- Ni16 Si7 Ti3 V3 (Fmm2, No. 42): r2SCAN maximum local magnetic moment 1.71 Bohr magnetons, magnetization 0.06 T, spin polarization ratio at the Fermi energy (absolute value) 4 %, energy advantage of parallel spin alignment over the best alternative arrangement -42 meV per magnetic atom
- Zr6RhGa2 (P-62m), neutral Ga vacancy: r2SCAN ΔM_tot per vacancy 0.00 Bohr magnetons